r²SCAN run on Fe2ZnAl3 (space group No. 98) finished: crystal density = 4.58 g/cm3, energy relative to competing phases = 79 meV per atom, cohesion energy = 3.73 eV per atom, DOS at E_F = 0.33 per eV per atom